PET-OMat-S (machine-learned potential) gives Ge_In (site 2 of 3) in In3B3P5As (P3m1, trigonal) (1 in 9) a substitution energy of -0.31 eV.
DFT-PBEsol gives Pt2Al3 (P-3m1, trigonal) a N(E) within ~0.2 eV of E_F of 0.174 states/eV per atom.
DFT (r2SCAN) gives W2C3 (Imm2) a ρ_calc of 11.68 g/cm^3, a nearest-neighbor distance averaged over all atoms of 1.916 angstrom, a lattice parameter along the a axis of 2.892 angstrom, a b of 2.927 angstrom, a c of 13.56 angstrom and an average distance between each C atom and its closest neighbour of 1.762 angstrom.
hybrid DFT (HSE06) gives the (001) surface plane of HfPtPd2 (Cmcm, orthorhombic) (9.2 Å film) (remark: doubtful: it includes the strain energy of another functional's geometry) a surface energy γ of 1.65 J/m2.
MACE-MPA-0 (machine-learned potential) predicts that Cl_Se (next to 1 Cd, 2 Pb and 3 Sn) in PbCdSn2Se4 (P2/m, monoclinic) (1 in 16) has a substitution energy of -0.64 eV.
DFT-PBEsol predicts that Li_Ga (site 4 of 4) in ordered Ga0.7Al0.3 (P-1, triclinic) (1 in 28) has a lattice parameter along the a axis of 2.919 angstrom, a b of 5.709 angstrom, a c of 10.82 angstrom, an average nearest-neighbor distance at the 12-coordinate dopant site of 2.847 angstrom and a change in cell volume per atom of 0.679 %.
BEEF-vdW gives NbVMo3 (Cmcm, orthorhombic) a N(E) within ~0.2 eV of E_F of 0.570 states/eV per atom.
MACE-MPA-0 (machine-learned potential) predicts that Na6OTe2 (P-3m1, trigonal) has an average volume per atom of 23.6 Å³ per atom.
HISS predicts that SrMg6Sn2 (P4/mmm) (remark: doubtful) has a N(E) within ~0.4 eV of E_F of 0.286 states/eV per atom.
hybrid DFT (HSE06) gives CaCu3Si3GeO12 (R-3, rhombohedral) a S-wave velocity of the polycrystalline material of 5.579 km s⁻¹ and a Debye temperature derived from elastic moduli of 899.0 K.
HISS gives the (11-20) surface plane of ordered LiBa0.5Sr0.5Sb (P-3m1, trigonal) (4.8 Å film) a calculated E_gap of 1.38 eV.
DFT (r2SCAN) gives CeNiAl3Si (Cm, monoclinic) an average volume per atom of 16.9 Å³ per atom.